Computed values

gadolinium oxide Gd<sub>2</sub>O<sub>3</sub> (space group R-3c, #167) / PBEsol+U / calculated energy band gap: 3.80 eV; vs observed: Gd2O3 (Ia-3): band gap = 5.6 eV
lanthanum palladium nickel antimonide La<sub>2</sub>PdNiSb<sub>2</sub> (space group P-6m2, #187) / PBEsol+DMFT / calculated energy band gap: 0.00 eV
intermetallic TaPt<sub>5</sub> (space group C2/m, #12) / r²SCAN / calculated energy band gap: 0.00 eV
LiCa2AgI6 (space group R3) / r²SCAN / calculated energy band gap: 3.69 eV
Al<sub>2</sub>Ga<sub>4</sub>P<sub>5</sub>Sb (space group P3m1, #156) / LDA / calculated energy band gap: 0.00 eV
CaBiAsO6 (space group P312) / PBEsol / calculated energy band gap: 1.68 eV
Ga2SSe2 (space group Imm2), -1% biaxial strain in the (001) plane / M06 / calculated energy band gap: 3.06 eV
RbCsMgBrCl3 (space group I4mm), +3% biaxial strain in the (001) plane / LAK / calculated energy band gap: 5.16 eV
nickel telluride NiTe (space group R-3m, #166) / r²SCAN / calculated energy band gap: 0.00 eV
Hf6TeSe3 (space group Amm2), +1.5% biaxial strain in the (001) plane, other dimensions held / rVV10 / calculated energy band gap: 0.00 eV
Rb4HCl2Br (space group P2/m), +0.5% uniaxial strain along [100] / GW (G0W0@HSE06) / calculated energy band gap: 6.31 eV
ordered Ge<sub>0.75</sub>Si<sub>0.25</sub> (space group P-4m2, #115), at 2 GPa / GLLB-SC / calculated energy band gap: 0.63 eV
Ca4AuCu (space group I422) / vdW-DF3-opt2 / calculated energy band gap: 0.00 eV
SbAsN<sub>2</sub>O<sub>2</sub> (space group P1, #1) / PBEsol / calculated energy band gap: 1.64 eV
silver aluminum selenide AgAlSe<sub>2</sub> (space group P4<sub>2</sub>/m, #84) / GW (G0W0@HSE06) / calculated energy band gap: 4.18 eV; vs observed: AgAlSe2 (chalcopyrite, I-42d): band gap = 2.55 eV
ordered Mg<sub>0.75</sub>Zn<sub>0.25</sub>S<sub>0.25</sub>Te<sub>0.75</sub> (space group R3m, #160) / B3LYP / calculated energy band gap: 2.80 eV
intermetallic ScPd<sub>2</sub>CuGa<sub>2</sub> (space group P-3m1, #164) / HSE06 / calculated energy band gap: 0.00 eV
ordered KSnTe<sub>0.5</sub>Se<sub>2.5</sub> (space group P1, #1) / mBJ / calculated energy band gap: 1.65 eV
aluminum telluride Al<sub>2</sub>Te<sub>3</sub> (space group Imm2, #44) / HSE06 / calculated energy band gap: 1.77 eV; vs observed: Al2Te3 (phase not stated): band gap = 2.4 eV
intermetallic Ca<sub>2</sub>PdPt (space group Fm-3m, #225) / HSE06 / calculated energy band gap: 0.00 eV
In4NAs2Bi (space group R3m) / HSE06 / calculated energy band gap: 0.00 eV
Cr<sub>3</sub>VSe<sub>5</sub>S (space group P1, #1) / HISS / calculated energy band gap: 0.84 eV
CaAgMgSi2 (space group I-4m2), on the lattice of CaAgZnSi2 / HISS / calculated energy band gap: 0.00 eV
thallium cadmium bismuth chloride TlCdBiCl<sub>6</sub> (space group P312, #149) / LDA / calculated energy band gap: 3.39 eV